At the r2SCAN molecular dynamics level, the recoil ejection of Mo from the surface of initially adsorbate-free Mo(100) slab with N added at an areal density of 1.3 nm⁻² (kick along the outward normal to Mo, 9 Mo-Mo and 1 Mo-N bonds to the surface, 0.60 Å below the highest atom, 0.79 nm² cell at 0 K, one trajectory at 6.792 eV recoil) shows a potential energy gained by the system at time 15.27 fs of 0.92 eV, a potential energy gained by the system at time 31.71 fs of 2.08 eV, a potential energy gained by the system at time 48.55 fs of 3.17 eV, a potential energy gained by the system at time 68.2 fs of 4.18 eV, a potential energy gained by the system at time 93.46 fs of 5.04 eV and a potential energy gained by the system at time 127.15 fs of 5.62 eV.
According to r2SCAN molecular dynamics, one impact of a neutral 25 eV Ar atom on trimethylsilylated α-cristobalite SiO₂(101) (2.4 OSiMe3/nm², 2.4 OH/nm²) (incident along the normal, on a line that passes 1.79 Å from H 0.4 Å above the top and 1.19 Å from H 0.1 Å below the top, slab at 0 K, depths below the host's highest atom, negative above it) (remark: the total energy wasn't well conserved; one trajectory, not a mean) has a potential energy gained by the system at time 38.1 fs of 2.51 eV, a potential energy gained by the system at time 44.5 fs of 2.93 eV, a potential energy gained by the system at time 61.5 fs of 13.89 eV, a potential energy gained by the system at time 83.7 fs of 15.12 eV, a potential energy gained by the system at time 158.7 fs of 13.85 eV and a potential energy gained by the system at time 259.2 fs of 9.31 eV.